Calculated properties

| formula | space group | case | functional | remark | result |
|---|---|---|---|---|---|
| LiNbO3-type ZnSnO3 | R3c | W substituting for Zn, 1 in 8 | r²SCAN | - | cell length a 5.318 Å; c 14.10 Å; mean distance between the dopant and its 3 nearest neighbours 2.084 Å; relative change in volume per atom 2.431 % |
| Ta3 V1 W4(110) surface | P4/mmm | 4.5 Å film | HSE06 | doubtful | electronic density of states near the Fermi level (within about 0.2 eV) 0.887 states/eV per atom |
| Al1 Cr2 Fe1 | F-43m | - | WC | doubtful | calculated band gap Eg 0.00 eV |
| N5 Nb1 Ta2 V2 | P3m1 | Vac_N (q = 0) center (site 4 of 5), 40-atom cell, from the pure elements | BEEF-vdW | doubtful: it includes the strain energy of another functional's geometry | defect formation enthalpy ΔHf 3.98 eV |